formula; case; method; remark; result
low-density a-InGaZnO4 model with ρ = 5.24 g·cm⁻³; "O atom (bonded to 3 In and 1 Zn; 2.56 Å from the defect) at an O vacancy with one H 2.6 Å away (charge -1; as H on metal; the missing O was bonded to 2 In and 2 Zn; the metals nearest to the vacant site are In at 1.6 Å, In at 2.0 Å, Zn at 2.2 Å, Zn at 2.3 Å and Ga at 3.4 Å)"; DFT (r2SCAN); "such values missed their lab check; a learned potential made the glass; metals trap two of the electrons, and in HSE06 such forms are almost never as stable as charge +1"; "NQCC C_Q for ¹⁷O 2.05 MHz; electric field gradient asymmetry parameter 0.81"
bromine transfer from SiH2Br2* to the Sc/Si-terminated ScSi(010) surface (c < a < b axis convention) to give SiH2Br* and Br*; -; optB88-vdW//rev-vdW-DF2; "the same calculation in rev-vdW-DF2 missed its lab check; it probably has a faster way to split; no saddle was found on the path"; apparent barrier along the proposed path, referenced to the gas-phase reactant -3.30 eV
gaseous SbCl3(OMe2); name: trichloro(dimethyl ether)antimony; r2SCAN-D4//ωB97X-D3(BJ); not checked against measurements; "IP_vert 9.43 eV; adiabatic IP 9.12 eV; EA_vert 0.22 eV; electron affinity (adiabatic, anion in loosely held pieces) 1.76 eV; VDE (fragmented anion, loosely held together) 3.55 eV"
SiH3CH3 adsorbed on Si-terminated IrSi(011) (axes b < a < c) precovered with 8.9 CH3 per nm²; simulation cell of 1.57 nm² in the surface plane; RPBE//rev-vdW-DF2; "the same calculation in rev-vdW-DF2 missed its lab check on clean surfaces; the layer rearranges into a lower form than its reference; it may split as it lands"; weakening of adsorption relative to the clean surface (positive if weaker) 0.01 eV